DFT results

DFT (PBEsol) run on diffusion of the Al vacancy along the Σ5 (210)[001] symmetric tilt grain boundary in CsCl-type RuAl (remark: not checked against measurements; not relaxed in its magnetic state) finished: lowest-direction migration energy relative to bulk = -1.13 eV, migration barrier in the easiest direction minus the bulk's, plus the segregation energy = -2.32 eV